DFT results

Crystal  Method  Remark  Thermochemical onset at 0 K [eV]
gas-phase reaction e + PHBr2 → PHBr + Br⁺ + 2e  PBE0-D3(BJ)//ωB97X-D3(BJ)  not checked against measurements  14.43